Simulation summary

Compound  Symmetry  Case  Theory  Remark  Result
clean AlN(0001)-2×2 with Al adatoms  -  reaction B(C2H5)3(g) → B(C2H5)2* + C2H5* (dissociative adsorption; B(C2H5)2 goes to the Al adatom and C2H5 to the Al rest atom) at an adatom and the nearest rest atom (bare Al and bare Al), 1.00 nm² cell  r2SCAN+rVV10  its k-points omit Γ, so the gap may be too wide  position of the slab's highest filled level on the vacuum scale prior to the reaction step -4.51 eV; E_LUMO of the slab vs. vacuum (before the step) -3.00 eV
a single F adatom on monolayer 1T-SnS2  -  -  GGA-PBEsol  not checked against measurements  adatom adsorption energy E_ads (gas-phase atom as zero, negative if bound) -2.042 eV
amorphous In-Ga-Zn oxide (In:Ga:Zn = 3:2:1)  -  O atom (bonded to 3 In and 1 Zn at 2.11 to 2.37 Å), defect-free, quenched sample 4  r2SCAN with semicore states  such values missed their lab check; a learned potential made the glass  C_Q(¹⁷O) 5.32 MHz
orthorhombic-phase Hf0.5Zr0.5O2 layer contacted on both sides by W(001), with oxygen added at 6.0 atoms nm⁻²  -  O atom (bonded to 2 Zr at 2.06 to 2.49 Å and 2 Hf at 2.16 to 2.23 Å; 2.3 Å from the defect's centre; 4.3 Å into the orthorhombic Hf0.5Zr0.5O2 from the electrode's outer plane that the polarization points towards) at an O vacancy (2.1 Å into the orthorhombic Hf0.5Zr0.5O2 from the electrode's outer plane that the polarization points towards) in a stack  PBEsol ΔSCF on r2SCAN geometries  atoms' shifts narrowly missed their lab check; one small model of the interface; the stack has a lower, rebuilt form; the oxide's binding energies are probably too high  O 1s core-electron binding energy (CEBE) from the Fermi level, with one-line calibration to experiment 531.29 eV
bare 2×1-reconstructed diamond(100), dimers symmetric, following chlorine adsorption to 19.8 × 10¹⁴ cm⁻²  -  periodic surface cell, 1.01 nm² in area  r2SCAN+rVV10  a rebuilt layer, which a real surface needn't reach; from a provisional projection; r2SCAN+rVV10's magnetism here may be an artefact  mean ICOHP before the modification step for the back bonds to carbon that remain intact, at a lifted surface carbon atom bonded to 1 of the added chlorine atoms -11.50 eV; average back-bond ICOHP after modification (intact bonds to C only, lifted surface C coordinated to 1 added Cl) -13.70 eV
cubic Co  Fm-3m, cubic  [110] tensile deformation with full transverse and shear relaxation  GGA-PBEsol  past the first instability in PBEsol  μ_tot (per 1-atom cell, 6.2% tensile strain) 1.63 μ_B; μ_tot (per 1-atom cell, 7.5% tensile strain) 1.64 μ_B; μ_tot (per 1-atom cell, 8.6% tensile strain) 1.64 μ_B; μ_tot (per 1-atom cell, 10% tensile strain) 1.65 μ_B; μ_tot (per 1-atom cell, 12.5% tensile strain) 1.67 μ_B
pristine Cu2O (111) facet  -  surface O atom (bonded to H and 3 Cu; donating an H bond to O; 0.2 Å below the adsorbate-free surface's top heavy atom) beside reacted CF3COOH (split into C2F3O2 (on Cu) and H (on O)), adsorption density 0.81 nm⁻²  r2SCAN+rVV10  another termination may be more stable; the surface is metastable, as it has a lower form; includes a rearrangement of the slab; other products may be lower  bond length d(O-H) 1.04 angstrom; distance from O to its nearest bonded Cu neighbour 1.84 angstrom; maximum bond distance r_max(O–Cu) 1.89 angstrom; length of the hydrogen bond donated to oxygen, measured between H and the acceptor 1.45 angstrom
SiO2 on Si0.75Ge0.25(110) pseudomorphic to Si  -  Si dangling bond (backed by three Si, a centre of the Pb family) near the interface, 0.7 Å into the Si0.75Ge0.25 from interface 2, total charge -1, reaction: Si-H + H in a bond of the channel → bare Si + H2  HISS + transition-state theory with a kT/h prefactor  one path at one site in one model; the bonds that change differ from those named; a higher saddle may be missing; a lower spin state wasn't relaxed; the same calculation in HSE06 missed its lab check  log₁₀ of the forward reaction rate (s⁻¹) including zero-point energy at 125 °C 0.4; log₁₀ of the forward reaction rate (s⁻¹) including zero-point energy at 400 °C 5.7; base-10 logarithm of the reverse rate constant (s⁻¹) including zero-point energy at 125 °C -2.3; base-10 logarithm of the reverse rate constant (s⁻¹) including zero-point energy at 400 °C 4.2